Calculations on CdZn3S2O2 (space group No. 38) with HSE06+D3(BJ)-ATM (remark: doubtful: it includes the strain energy of another functional's geometry) yield an energy relative to the composition-weighted average of CdZn3O4 and CdZn3S4 in their Amm2 forms of 8.511 meV/atom.
With PBEsol, we obtain for a (001) surface slab of NbC (thickness ≈ 9 Å) an average DOS within approximately ±0.2 eV of the Fermi level of 0.404 states/eV per atom.
As measured, CdTe (F-43m) has an ionisation energy of 5.8 eV. With HSE06@PBE, we obtain for the (11-20) surface of wurtzite CdTe (space group P63mc) (7.0 Å film) a VBM depth below vacuum of 5.93 eV.
Calculations on ordered SiSe0.5S1.5 (space group No. 8) with PET-MAD-S 1.6+D3(BJ) (machine-learned potential) yield a shear modulus (VRH average) of 7.14 GPa, a VRH Young's modulus of 18.59 GPa, a maximum phonon frequency at Γ (simulation cell) of 605.8 cm-1, an energy relative to the composition-weighted average of SiSe2 and SiS2 in their C2/c forms of 4.483 meV/atom and a Poisson's ratio (Hill) of 0.303.
With PBEsol, we obtain for CsRbPtI6 (space group No. 216) a volume per atom of 39.2 Å^3/atom.
Calculations on NbSbF (space group No. 160) with PBEsol yield a lattice constant a of 3.044 Å, a lattice constant c of 22.30 Å, a mass density of 6.506 g/cm³, an average nearest-neighbor distance ⟨dNN⟩ of 2.467 Å and a smallest interatomic separation of 2.235 Å.
With PBE, we obtain for the (010) surface of WNbO4 (space group Cmmm) (3.5 Å film) a WF of 5.21 eV.
With PBEsol, we obtain for ordered InBr0.5I0.5 (space group No. 38) an electron band mass of 0.18 m0.
With PBEsol, we obtain for a Sc2AlN3(0 0 1) slab (space group No. 71) (4.6 Å thick film) a surface energy per unit area of 3.20 J m⁻².
Calculations on a LaAlTe3(1 0 0) slab (space group No. 119) (8.8 Å thick film) with PBE+D3(BJ) (remark: doubtful: it includes the strain energy of another functional's geometry) yield a surface energy per unit area of 0.47 J m⁻².
Calculations on a (100) surface slab of SrSnP (ca. 9 Å thick, in the ordered crystal's own setting, outermost Sn sites occupied by Ga) with PBEsol yield a WF of 3.20 eV.
Calculations on a ZnLa2P2Te(11-20) slab (space group No. 187) (9.2 Å thick film) with PBE yield an average nearest-neighbor distance ⟨dNN⟩ of 2.574 Å, a slab thickness between the outermost nuclei of 7.103 Å and a smallest interatomic separation of 2.206 Å.
Calculations on neutral S_Se in Pb2Sn2S3Se (space group No. 1) (relative to the pure elements, supercell of 32 atoms) with PET-OMAD-S (machine-learned potential) yield a formation energy E_f of -0.05 eV.
Calculations on a TaWN2(11-20) slab (space group No. 187) (4.3 Å thick film) with rev-vdW-DF2 yield a WF of 4.30 eV.
With PBEsol, we obtain for neutral C_N (site 3 of 3) in Ti6CN5 (space group No. 10) (supercell of 24 atoms) an average displacement of first-nearest-neighbor atoms away from the defect site of -0.006 Å and a largest host-atom relaxation distance of 0.015 Å.
With MACE-MPA-0 (machine-learned potential), we obtain for Ga substituting for Sb in Nb6BiSb (space group Pm-3) (1 in 4) a substitution energy E_sub of 0.32 eV.
With revPBE+D3(BJ), we obtain for Se_Sb in SrCuSb (space group No. 194) (1 out of 8) (remark: doubtful: it includes the strain energy of another functional's geometry) a substitution energy E_sub of -0.21 eV.
With HSE06@PBE, we obtain for BiSb3Se4Te2 (space group No. 6) a theoretical band gap of 0.60 eV.
With PET-OMat-S+D3(BJ) (machine-learned potential), we obtain for Sn4SiC4Ge (space group No. 82) an elastic modulus C44 of 99.22 GPa, a maximum phonon frequency at Γ (simulation cell) of 678.8 cm-1 and an energy relative to the composition-weighted average of Si5C4Ge and Sn5C4Ge in their I-4 forms of 17.85 meV/atom.
With PBEsol, we obtain for C_N (site 1 of 2) in Sc2GaN3 (space group No. 71) (1 out of 15) (remark: doubtful) a net spin magnetisation per cell of 0.244 Bohr magnetons and a max. atomic spin moment ms of 0.046 Bohr magnetons.
In the lab, bulk ZnTe (cubic, F-43m) shows a band gap of 2.25 eV (300 K). Calculations on a ZnTe(1 1 0) slab (4.2 Å thick film) with HSE06 yield a theoretical minimum direct energy gap of 3.331 eV.
With LDA, we obtain for the (110) surface of MnCuZn2 (space group P4/mmm) (7.7 Å film) a WF of 4.06 eV.
With LDA, we obtain for a (100) film of AlCu (about 11 Å thick, with Sn for the outermost Al) a WF of 4.36 eV.
Calculations on the (100) surface of beta-AgMgSb (space group P4/nmm) (8.9 Å film) with PBE+D3 (remark: doubtful: it includes the strain energy of another functional's geometry) yield a surface energy per unit area of 0.75 J m⁻².